Computed values

| Compound | Symmetry | Method | Mean separation ⟨d⟩ between aluminum and its 2 closest neighbors [angstrom] |
|---|---|---|---|
| ordered MnAl2.5Ga0.5 | Pnnm | PBEsol | 2.438 |